DFT results

An O atom (neighbours Ga at 2.08 Å (which has 5 O), In at 2.17 Å (4 O), In at 2.25 Å (5 O), In at 2.32 Å (6 O); 3.05 Å from the defect) at an O vacancy (charge +2; the missing O was bonded to 3 In; nearest metals In at 2.3 Å, In at 2.6 Å, Ga at 2.9 Å, In at 3.3 Å and Ga at 3.4 Å) in a-InGaO (In:Ga = 2:1) was studied in HSE06 ΔSCF on r²SCAN geometries (remark: not checked against measurements; a learned potential made the glass; without the cell's charged background, about 0.2 eV higher per unit of positive charge), where its O 1s chemical shift in binding energy, referenced to the average of all O sites in the defect-free film equals 0.04 eV.